Crystal, System, Functional, Remark, Energy of mixing from Pt3SeS5 and Pd3SeS5 as such sheets [meV/atom]
PdPt2SeS5, sheet, GGA-PBEsol, doubtful: the cell and its end members may not have kept one structure, 0.321